crystal  symmetry  system  theory  remark  result
tetragonal (P42/nmc) Hf0.5Zr0.5O2 with Al on 6.25% of the cation sites and P on 6.25% of the cation sites  -  stress-free, one quasi-random Hf14Zr14Al2P2O64 cell  LDA  not checked against measurements; the tetragonal cell is distorted, and is tetragonal only on average  shortest axis of the pseudocubic unit cell 4.988 Å; middle pseudocubic lattice parameter 5.018 Å; largest pseudocubic lattice parameter 5.132 Å
a shorted capacitor of polar (Pca21) Hf0.5Zr0.5O2 (001) between W(110) electrodes  -  8 cation planes thick, ordered alloy, bcc W strained to fit the film, abrupt single-domain model, polarization counted from cubic fluorite, with Sr in place of all the outermost cations and 1 O removed for each outermost cation at its top interface  TASK on r²SCAN+rVV10 geometries  not checked against measurements; such voltages were far off in lab checks, mostly with the wrong sign  built-in bias from the top-minus-bottom electron barrier difference at zero electric displacement -0.27 V
O at an interstitial site near the interface between (0001)-oriented 4H-SiC and its Al2O3 overlayer  -  5.2 Å into the amorphous Al2O3 from interface 2, the C face, (000-1), of 4H-SiC against Al2O3, bonded to 2 Al at charge 0, bonded to 3 Al at charge -2, Fermi level at the VBM of 4H-SiC, against O2 molecules  r2SCAN  one site in one model; the defect moves or rebonds away from this site; not checked against measurements  formation energy, charge state 0 0.50 eV
ZrSi2  Cmcm  Sb atom occupying a Zr lattice site  RPBE on r²SCAN geometries  not checked against measurements  dissolution energy of Sb with elemental bulk Sb and Zr as reference states 4.93 eV
amorphous SiO2 on amorphous InGaZnO4 (model 2)  -  O atom (bonded to 1 Si at 1.61 Å, 1 Zn at 1.97 Å and 1 In at 2.37 Å; 5.7 Å from the defect's centre; 0.1 Å into the amorphous SiO2 from the interface) at an O vacancy with added H (charge +1; 1.0 Å into the amorphous InGaZnO4 from the interface) in a stack  HSE06  one small model of the interface; includes a wider rearrangement of the stack  IAO partial charge on O in the ground state -1.03 e
bare (-111) surface of monoclinic ZrO2  -  F atom (bonded to C; one of 3 alike) of intact adsorbed CF4, coverage = 0.75/nm2  r²SCAN on r²SCAN+rVV10 geometries  -  ground-state Bader charge of F -0.65 e; Q_Bader of F (final state, incl. core-hole charge) 0.10 e; ΔN_Bader of the adsorbate (core-hole state minus ground state, overestimates charge transfer) 0.06; max–min spread in initial-state F 1s chemical shifts among like atoms 0.18 eV
clean Nb(110) single-crystal surface  -  ordered monolayer of the phosphonic acid C18H39O3P (R-PO(OH)2 → RPO3H* + ½ H2, R = octadecyl), coverage 3.72 molecules nm⁻², 2 per surface cell  rev-vdW-DF2  this kind of calculation missed its lab check; such tilts were far too large  average angle between the molecular tails and the surface normal 49 degrees
InGaZnO4  P2/m  N on O's site next to a vacancy of Zn, with its cations ordered, on the O site with 2 Ga + 2 Zn neighbours at a mean 1.99 Å, net spin 2 μB at charge +1 and 1 μB at charge 0  HISS + one-dimensional multiphonon theory with HSE06 coupling  one charge is never the lowest (negative U); such values missed their lab check badly, and real capture can be far faster  direct NMP hole capture cross section, 300 K, charge state 0 8.4e-21 cm²
MgZnSe2  P-4m2  Li on Zn's site, an ordered alloy  DD-RSH-CAM  a lower state may be missing; a further charge may be stable; this method missed its lab check  q_max (stable charge states) 1 e; lowest thermodynamically stable charge state -1 e
gaseous Mo(NCMe)2  -  name: bis(acetonitrile)molybdenum  ωB97M-V//ωB97X-D3(BJ)  -  energy of the rearranged cation relative to the cation at the neutral geometry -2.43 eV; anion energy change on optimisation from the neutral molecule's geometry -0.45 eV
a shorted capacitor of wurtzite Al0.67Sc0.33N (0001) between Ti-ended TiN(111) electrodes  -  8 cation planes thick, ordered alloy with zigzag chains of the rarer cation, rock-salt TiN strained to fit the film, abrupt single-domain model, polarized from bottom to top, with one N vacancy in the layer of cation plane 4 from the bottom, one per 55 Å², neutral cell, planes counted from the interface that the polarization points away from  r²SCAN+rVV10  not checked against measurements; the electrode is strained by up to 5.6%  mean QTAIM charge of the cations in cation plane 1 2.14 e; mean QTAIM charge of the cations in cation plane 2 2.22 e; mean QTAIM charge of the cations in cation plane 3 2.22 e; mean QTAIM charge of the cations in cation plane 4 1.98 e; mean QTAIM charge of the cations in cation plane 5 2.22 e; mean QTAIM charge of the cations in cation plane 6 2.22 e
MgZn7Se8  F-43m  Nb atom occupying a Zn lattice site, ordered alloy, Wyckoff position 4b, coordinated by 4 Se at an average distance of 2.47 Å  DD-RSH-CAM  -  no-phonon line energy for hole trapping by the defect in charge state 0 2.53 eV; E_rel (h⁺ capture at q = 0) 0.39 eV; average phonon energy for hole capture in charge state 0 22 meV; lower-bound Huang-Rhys factor for capture of a hole by the defect with charge 0 17.7; classical hole capture barrier (q = 0) 2.96 eV; Eem (radiative h⁺ capture, initial charge 0) 2.14 eV
gas-phase protolysis NbH3Cp2 + HI → NbH3CpI + CpH  -  -  ωB97M-V//ωB97X-D3(BJ)  this method missed its lab check on activation energies; one step's saddle wasn't found in DFT  enthalpy change at 298 K from the separated reactants to the singlet activated complex of step 2 of 2 143.1 kJ mol⁻¹
an adlayer of CH3 on Al-terminated NiAl(100)  -  1.0 nm² cell  RPBE//rev-vdW-DF2  not checked against measurements  average E_ads at 1.0 adsorbates/nm², negative for exothermic adsorption -2.31 eV; average E_ads at 6.0 adsorbates/nm², negative for exothermic adsorption -2.17 eV; average E_ads at 7.0 adsorbates/nm², negative for exothermic adsorption -2.09 eV; average E_ads at 8.0 adsorbates/nm², negative for exothermic adsorption -2.01 eV; average E_ads at 9.0 adsorbates/nm², negative for exothermic adsorption -1.89 eV; average E_ads at 10.0 adsorbates/nm², negative for exothermic adsorption -1.68 eV
a-InGaO (In:Ga = 3:1)  -  O atom (bonded to 3 In and 1 Ga at 2.04 to 2.29 Å), sample 7, generated by quenching, no defect introduced  HSE06 on r²SCAN geometries  such values missed their lab check; a learned potential made the glass  C_Q(¹⁷O) 3.79 MHz
an extra Sc atom in hydrogenated amorphous silicon carbide (SiC:H) with 42% H  -  mean over cells' lowest sites  PBEsol on r²SCAN geometries  not checked against measurements; the glass is a bond-switching model; charge or spin leaves the guest in some cells  (+1/0) defect level above the top of the valence band 1.19 eV
amorphous Al2SiO5  -  reaction Si-O + H2 → Si-H + H-O of one molecule with one Si-O bond, at one 1.61 Å bond picked for a low product, with the attacked Si bonded to 4 O, and the leaving O to 1 Si and 1 Al at an angle of 113° to the bond, in the product  r²SCAN+rVV10  a learned potential made the glass; other bonds change too  QTAIM charge of the attacked Si center 3.09 e; net Bader charge on the departing O -1.44 e; net Bader charge on the reacting molecule's attacking H -0.64 e; Bader effective charge of the H atom that undergoes transfer 0.62 e
wurtzite GaN  -  Cd atom occupying a Ga lattice site paired with a Fe atom occupying a Ga lattice site, charge -1, spin 5/2, about Cs symmetry, nucleus: Ga with 4 N at 1.90 to 1.96 Å, 3.2 Å from the atom with the most spin, mean of 2 alike  PBEsol on HSE06 geometries  the isotropic part lacks core polarization  Fermi contact term for ⁶⁹Ga 13.7 MHz; dipolar hyperfine coupling T(⁶⁹Ga) (A∥ = A_iso + 2T) 1.77 MHz
transition state of the gas-phase protolysis Al(CH3CH(CH3)O)(CH3)2 + N2H4 → Al(CH3CH(CH3)O)(NH2NH)(CH3) + CH4  -  reaction path with 2S+1 = 1  ωB97X-D3(BJ)  -  absolute value of the imaginary frequency 1478 1/cm; Al–H distance for the extra bond between the two reactants 1.79 Å; Mayer bond order of the additional Al–H bond between the two reactants 0.18; Hirshfeld fragment charge (first reactant) -0.01 e
reactant complex of the gas-phase abstraction Ru(cymene)(chd) + CH3 → Ru(cyclo[C(CH(CH2)(CH3))CHCHC(CH3)CHCH])(chd) + CH4  -  doublet; chd: 1,3-cyclohexadiene, cymene: p-cymene  r²SCAN-D4//ωB97X-D3(BJ)  not checked against measurements  relative enthalpy at 298 K (vs. separated reactants) -4.5 kJ mol⁻¹
Ru(CH2CHCHCH2)(CO)3* → Ru(CO)3* + CH2CHCHCH2* on CO-precovered Ru(0001) (7.5 CO/nm²)  -  periodic surface cell of 1.59 square nanometres  harmonic transition-state theory on RPBE//rev-vdW-DF2  the saddle has no imaginary mode on a rigid slab; may be too fast, as any rise to the separated fragments isn't counted  log₁₀ of the reaction probability per gas-surface collision at 300 °C, without blocking by the layer -29.9
thermal ALD of W on W(110) from W((CH3)3CN)2(N(CH3)2)2, then HI, then H2  -  doses: 10 Pa for 2 s then 100 Pa for 10 s then 100 Pa for 10 s, with 5 s purges  a mean-field microkinetic model on rev-vdW-DF2 (worse than guessing on published processes)  this model missed its lab check; the model has no sink for the precursor's carbon, so any that stays limits growth; no growth of W, with solid WC favoured; that may be false, as this functional puts deposition too far uphill  net W deposition per ALD cycle at 100 °C 0.00 atoms/nm²; net W deposition per ALD cycle at 200 °C 0.00 atoms/nm²; net W deposition per ALD cycle at 300 °C 0.00 atoms/nm²; net W deposition per ALD cycle at 400 °C 0.00 atoms/nm²
Al  Fm-3m  Ru impurity  RPBE on r²SCAN geometries  the same calculation in r2SCAN missed its lab check on differences between solutes  activation energy for vacancy-mediated diffusion at equilibrium, referenced to the most stable site 2.40 eV
interstitial Re in amorphous TaB2  -  optimized from starting points in the largest free-volume pockets, avg. over sites  r2SCAN  not checked against measurements; a learned potential made the glass; the glass settled further at some sites  dissolution energy relative to bulk Re 0.25 eV